Calculated properties

When ZrMgN2 [I4_1/amd, #141] (gap: HSE06, wavelength: 589, thickness: 500) is calculated with an independent-particle absorption spectrum (r2SCAN, shifted to HSE06's gap), the calculated optical absorption edge minus bandgap is 1.02 eV, the polarization-dependent absorption edge shift is 0.18 eV, the absorption coefficient at 589 nm is 0.04 per μm, the maximum theoretical power conversion efficiency (PCE) of a solar absorber layer 500 nm thick is 6.4 %, the index of refraction at 589 nm is 2.93 and the birefringence at a wavelength of 589 nm is 0.089.
We ran an independent-particle absorption spectrum (r2SCAN, shifted to HSE06's gap) on SnCdCa2S4 [Pmm2, #25] (gap: HSE06, wavelength: 589, thickness: 500) and found that its calculated optical absorption edge minus bandgap is 1.32 eV, its polarization-dependent absorption edge shift is 0.22 eV, its absorption coefficient at 589 nm is 6.33 per μm, its maximum theoretical power conversion efficiency (PCE) of a solar absorber layer 500 nm thick is 4.8 %, its index of refraction at 589 nm is 3.94 and its birefringence at a wavelength of 589 nm is 0.695.
We ran an independent-particle absorption spectrum (r2SCAN, shifted to G0W0's gap) on Ba3SiO5 [I4/mcm] (gap: G0W0, wavelength: 589, thickness: 500) and found that its calculated optical absorption edge minus bandgap is 0.53 eV, its index of refraction at 589 nm is 1.83 and its birefringence at a wavelength of 589 nm is 0.009.
We ran an independent-particle absorption spectrum (r2SCAN, shifted to HSE06's gap) on Li2SrMgP2O8 [P-3, #147] (gap: HSE06, wavelength: 589, thickness: 500) and found that its calculated optical absorption edge minus bandgap is 0.71 eV, its index of refraction at 589 nm is 1.65 and its birefringence at a wavelength of 589 nm is 0.000.
When Th3Pt3Sb4 [I-43d] (gap: HSE06, wavelength: 589, thickness: 500) is calculated with an independent-particle absorption spectrum (r2SCAN+rVV10, shifted to HSE06's gap), the calculated optical absorption edge minus bandgap is 0.24 eV, the polarization-dependent absorption edge shift is 0.00 eV, the absorption coefficient at 589 nm is 72.81 per μm, the maximum theoretical power conversion efficiency (PCE) of a solar absorber layer 500 nm thick is 25.5 %, the index of refraction at 589 nm is 5.90 and the birefringence at a wavelength of 589 nm is 0.000.
We ran an independent-particle absorption spectrum (r2SCAN+rVV10, shifted to HSE06's gap) on CuYBaSe3 [Cmcm, #63] (gap: HSE06, wavelength: 589, thickness: 500) and found that its calculated optical absorption edge minus bandgap is 0.72 eV, its polarization-dependent absorption edge shift is 0.44 eV, its absorption coefficient at 589 nm is 0.00 per μm, its maximum theoretical power conversion efficiency (PCE) of a solar absorber layer 500 nm thick is 9.1 %, its index of refraction at 589 nm is 2.76 and its birefringence at a wavelength of 589 nm is 0.089.
When Y2ScH3Te3 [P-62m] (gap: G0W0, wavelength: 480, thickness: 500) is calculated with an independent-particle absorption spectrum (r2SCAN+rVV10, shifted to G0W0's gap), the calculated optical absorption edge minus bandgap is 0.04 eV, the index of refraction at 480 nm is 3.75 and the birefringence at a wavelength of 480 nm is 0.375.
When tetragonal hafnium oxide (gap: HSE06, wavelength: 589, thickness: 500) is calculated with an independent-particle absorption spectrum (r2SCAN, shifted to HSE06's gap), the calculated optical absorption edge minus bandgap is 0.09 eV, the polarization-dependent absorption edge shift is 0.40 eV, the absorption coefficient at 589 nm is 0.00 per μm, the maximum theoretical power conversion efficiency (PCE) of a solar absorber layer 500 nm thick is 0.0 %, the index of refraction at 589 nm is 2.14 and the birefringence at a wavelength of 589 nm is 0.094. In the lab, HfO2 (phase not stated) shows a refractive index of 2.08 (at 480 nm).
We ran an independent-particle absorption spectrum (r2SCAN+D3, shifted to HSE06's gap) on LuSb3F12 [Cm, #8] (gap: HSE06, wavelength: 589, thickness: 500) and found that its calculated optical absorption edge minus bandgap is 0.26 eV, its polarization-dependent absorption edge shift is 0.16 eV, its absorption coefficient at 589 nm is 0.00 per μm, its maximum theoretical power conversion efficiency (PCE) of a solar absorber layer 500 nm thick is 0.0 %, its index of refraction at 589 nm is 1.70 and its birefringence at a wavelength of 589 nm is 0.066.
When KSc2InSe4 [P2/m] (gap: HSE06, wavelength: 589, thickness: 500) is calculated with an independent-particle absorption spectrum (r2SCAN, shifted to HSE06's gap), the calculated optical absorption edge minus bandgap is 0.91 eV, the index of refraction at 589 nm is 3.27 and the birefringence at a wavelength of 589 nm is 0.219.
When NbRhCa2O6 [P2_1/c, #14] (gap: HSE06, wavelength: 589, thickness: 500) is calculated with an independent-particle absorption spectrum (r2SCAN, shifted to HSE06's gap), the calculated optical absorption edge minus bandgap is 0.25 eV, the polarization-dependent absorption edge shift is 0.86 eV, the absorption coefficient at 589 nm is 0.75 per μm, the maximum theoretical power conversion efficiency (PCE) of a solar absorber layer 500 nm thick is 20.2 %, the index of refraction at 589 nm is 2.74 and the birefringence at a wavelength of 589 nm is 0.113.
We ran an independent-particle absorption spectrum (r2SCAN, shifted to G0W0's gap) on ordered InAs0.25P0.75 [I-42m, #121] (gap: G0W0, wavelength: 589, thickness: 500) and found that its calculated optical absorption edge minus bandgap is 0.05 eV, its index of refraction at 589 nm is 3.50 and its birefringence at a wavelength of 589 nm is 0.002.
When chalcopyrite InGaP2 [I-42d] (gap: HSE06, wavelength: 589, thickness: 500) is calculated with an independent-particle absorption spectrum (r2SCAN+rVV10, shifted to HSE06's gap), the calculated optical absorption edge minus bandgap is 0.05 eV, the index of refraction at 589 nm is 3.44 and the birefringence at a wavelength of 589 nm is 0.034.
When Au2RbBr6Cl [Cc, #9] (gap: HSE06, wavelength: 589, thickness: 500) is calculated with an independent-particle absorption spectrum (r2SCAN+rVV10, shifted to HSE06's gap), the calculated optical absorption edge minus bandgap is 0.10 eV, the polarization-dependent absorption edge shift is 0.06 eV, the absorption coefficient at 589 nm is 9.02 per μm, the maximum theoretical power conversion efficiency (PCE) of a solar absorber layer 500 nm thick is 26.5 %, the index of refraction at 589 nm is 3.03 and the birefringence at a wavelength of 589 nm is 1.060.
When CsScHfO4 [P-1] (gap: HSE06, wavelength: 589, thickness: 500) is calculated with an independent-particle absorption spectrum (r2SCAN, shifted to HSE06's gap), the calculated optical absorption edge minus bandgap is 0.28 eV, the polarization-dependent absorption edge shift is 0.13 eV, the absorption coefficient at 589 nm is 0.00 per μm, the maximum theoretical power conversion efficiency (PCE) of a solar absorber layer 500 nm thick is 0.0 %, the index of refraction at 589 nm is 1.85 and the birefringence at a wavelength of 589 nm is 0.113.
When AlBi2Te2Br5 [P-1, #2] (gap: HSE06, wavelength: 589, thickness: 500) is calculated with an independent-particle absorption spectrum (r2SCAN+D4, shifted to HSE06's gap), the calculated optical absorption edge minus bandgap is 0.57 eV, the polarization-dependent absorption edge shift is 0.63 eV, the absorption coefficient at 589 nm is 1.70 per μm, the maximum theoretical power conversion efficiency (PCE) of a solar absorber layer 500 nm thick is 14.4 %, the index of refraction at 589 nm is 3.10 and the birefringence at a wavelength of 589 nm is 0.525.
We ran an independent-particle absorption spectrum (r2SCAN, shifted to HSE06's gap) on lanthanum(III) selenide (La2Se3) [P-3m1, #164] (gap: HSE06, wavelength: 589, thickness: 500) and found that its calculated optical absorption edge minus bandgap is 0.15 eV, its polarization-dependent absorption edge shift is 0.16 eV, its absorption coefficient at 589 nm is 0.00 per μm, its maximum theoretical power conversion efficiency (PCE) of a solar absorber layer 500 nm thick is 8.8 %, its index of refraction at 589 nm is 2.88 and its birefringence at a wavelength of 589 nm is 0.040.
We ran an independent-particle absorption spectrum (r2SCAN, shifted to HSE06's gap) on SnP7 [R-3, #148] (gap: HSE06, wavelength: 589, thickness: 500) and found that its calculated optical absorption edge minus bandgap is 0.03 eV, its polarization-dependent absorption edge shift is 0.59 eV, its absorption coefficient at 589 nm is 0.00 per μm, its maximum theoretical power conversion efficiency (PCE) of a solar absorber layer 500 nm thick is 15.0 %, its index of refraction at 589 nm is 3.15 and its birefringence at a wavelength of 589 nm is 0.252.
When Hf7O8N4 [P1, #1] (gap: HSE06, wavelength: 589, thickness: 500) is calculated with an independent-particle absorption spectrum (r2SCAN+rVV10, shifted to HSE06's gap), the calculated optical absorption edge minus bandgap is 0.12 eV, the polarization-dependent absorption edge shift is 0.07 eV, the absorption coefficient at 589 nm is 0.00 per μm, the maximum theoretical power conversion efficiency (PCE) of a solar absorber layer 500 nm thick is 0.0 %, the index of refraction at 589 nm is 2.36 and the birefringence at a wavelength of 589 nm is 0.035.
When scheelite-type BiLiF4 (gap: HSE06, wavelength: 589, thickness: 500) is calculated with an independent-particle absorption spectrum (r2SCAN, shifted to HSE06's gap), the calculated optical absorption edge minus bandgap is 0.26 eV, the polarization-dependent absorption edge shift is 0.09 eV, the absorption coefficient at 589 nm is 0.00 per μm, the maximum theoretical power conversion efficiency (PCE) of a solar absorber layer 500 nm thick is 0.0 %, the index of refraction at 589 nm is 1.71 and the birefringence at a wavelength of 589 nm is 0.021.
We ran an independent-particle absorption spectrum (r2SCAN+rVV10, shifted to HSE06's gap) on LuLi6Sb3 [R-3m, #166] (gap: HSE06, wavelength: 589, thickness: 500) and found that its calculated optical absorption edge minus bandgap is 0.99 eV, its polarization-dependent absorption edge shift is 0.03 eV, its absorption coefficient at 589 nm is 20.23 per μm, its maximum theoretical power conversion efficiency (PCE) of a solar absorber layer 500 nm thick is 5.8 %, its index of refraction at 589 nm is 3.89 and its birefringence at a wavelength of 589 nm is 0.458.
When ordered Rb0.5K0.5PO3 [C2, #5] (gap: HSE06, wavelength: 589, thickness: 500) is calculated with an independent-particle absorption spectrum (r2SCAN, shifted to HSE06's gap), the calculated optical absorption edge minus bandgap is 0.59 eV, the polarization-dependent absorption edge shift is 0.66 eV, the absorption coefficient at 589 nm is 0.00 per μm, the maximum theoretical power conversion efficiency (PCE) of a solar absorber layer 500 nm thick is 0.0 %, the index of refraction at 589 nm is 1.52 and the birefringence at a wavelength of 589 nm is 0.022.
We ran an independent-particle absorption spectrum (r2SCAN, shifted to HSE06's gap) on CuNaS [P6_3/mmc, #194] (gap: HSE06, wavelength: 589, thickness: 500) and found that its calculated optical absorption edge minus bandgap is 0.01 eV, its polarization-dependent absorption edge shift is 2.66 eV, its absorption coefficient at 589 nm is 5.19 per μm, its maximum theoretical power conversion efficiency (PCE) of a solar absorber layer 500 nm thick is 31.0 %, its index of refraction at 589 nm is 2.51 and its birefringence at a wavelength of 589 nm is 0.482.
When Hg2P2Se6 [C2/c, #15] (gap: HSE06, wavelength: 589, thickness: 500) is calculated with an independent-particle absorption spectrum (r2SCAN+rVV10, shifted to HSE06's gap), the calculated optical absorption edge minus bandgap is 0.15 eV, the index of refraction at 589 nm is 3.38 and the birefringence at a wavelength of 589 nm is 0.672.
When nickel orthotellurate (Ni3TeO6) [R-3, #148] (gap: HSE06, wavelength: 589, thickness: 500) is calculated with an independent-particle absorption spectrum (r2SCAN+U, shifted to HSE06's gap), the calculated optical absorption edge minus bandgap is 0.74 eV, the index of refraction at 589 nm is 2.07 and the birefringence at a wavelength of 589 nm is 0.093.
When BiBa2H [P4/nmm, #129] (gap: HSE06, wavelength: 589, thickness: 500) is calculated with an independent-particle absorption spectrum (r2SCAN+rVV10, shifted to HSE06's gap), the calculated optical absorption edge minus bandgap is 0.03 eV, the polarization-dependent absorption edge shift is 0.47 eV, the absorption coefficient at 589 nm is 9.30 per μm, the maximum theoretical power conversion efficiency (PCE) of a solar absorber layer 500 nm thick is 31.0 %, the index of refraction at 589 nm is 3.79 and the birefringence at a wavelength of 589 nm is 0.441.
We ran an independent-particle absorption spectrum (r2SCAN+rVV10, shifted to G0W0's gap) on TiP2O6 [R-3, #148] (gap: G0W0, wavelength: 589, thickness: 500) and found that its calculated optical absorption edge minus bandgap is 0.08 eV, its index of refraction at 589 nm is 1.89 and its birefringence at a wavelength of 589 nm is 0.042.
When Rh2TeBr5 [P-1, #2] (gap: HSE06, wavelength: 589, thickness: 500) is calculated with an independent-particle absorption spectrum (r2SCAN+D4, shifted to HSE06's gap), the calculated optical absorption edge minus bandgap is 0.19 eV, the polarization-dependent absorption edge shift is 0.08 eV, the absorption coefficient at 589 nm is 9.91 per μm, the maximum theoretical power conversion efficiency (PCE) of a solar absorber layer 500 nm thick is 21.1 %, the index of refraction at 589 nm is 3.54 and the birefringence at a wavelength of 589 nm is 0.740.
When Mg4FeH6 [Cmmm] (gap: HSE06, wavelength: 589, thickness: 500) is calculated with an independent-particle absorption spectrum (r2SCAN, shifted to HSE06's gap), the calculated optical absorption edge minus bandgap is 0.17 eV and the polarization-dependent absorption edge shift is 0.53 eV.
When K4SeS2 [R-3m] (gap: G0W0, wavelength: 589, thickness: 500) is calculated with an independent-particle absorption spectrum (r2SCAN+rVV10, shifted to G0W0's gap), the calculated optical absorption edge minus bandgap is 0.54 eV, the index of refraction at 589 nm is 2.01 and the birefringence at a wavelength of 589 nm is 0.695.
We ran an independent-particle absorption spectrum (r2SCAN+rVV10, shifted to HSE06's gap) on RbInSe2 [I4/mcm] (gap: HSE06, wavelength: 589, thickness: 500) and found that its calculated optical absorption edge minus bandgap is 0.04 eV, its polarization-dependent absorption edge shift is 0.45 eV, its absorption coefficient at 589 nm is 0.00 per μm, its maximum theoretical power conversion efficiency (PCE) of a solar absorber layer 500 nm thick is 7.6 %, its index of refraction at 589 nm is 2.48 and its birefringence at a wavelength of 589 nm is 0.236.
When Hg2CdO2 [C2/m] (gap: HSE06, wavelength: 589, thickness: 500) is calculated with an independent-particle absorption spectrum (r2SCAN, shifted to HSE06's gap), the calculated optical absorption edge minus bandgap is 0.56 eV, the polarization-dependent absorption edge shift is 0.12 eV, the absorption coefficient at 589 nm is 0.34 per μm, the maximum theoretical power conversion efficiency (PCE) of a solar absorber layer 500 nm thick is 14.4 %, the index of refraction at 589 nm is 3.03 and the birefringence at a wavelength of 589 nm is 0.796.